First-principles data

- unsupported (011) nanosheet comprising 8 cationic layers of orthorhombic Pca21-ZrO2, polar along c, each face carrying 3 × 2 F in place of 3 O per 38 Å²: r²SCAN+rVV10 (remark: not checked against measurements) avg. F bond length (F CN = 2, negative polar face) 2.16 Å, mean Bader charge on F atoms coordinated to 2 cations on the negatively poled surface -0.78 e
- sinoite (Si2N2O), B_Si–N_O complex, charge +2, C1 symmetry, atom: the defect's B, with 3 N as neighbours: r2SCAN (remark: the ground state's spin is unsure) on-site force constant along the stiffest axis (all other atoms fixed) 58.9 eV/Å², on-site IFC (intermediate axis, other atoms fixed) 33.8 eV/Å², smallest eigenvalue of the on-site force-constant matrix with all other atoms held fixed 14.3 eV/Å²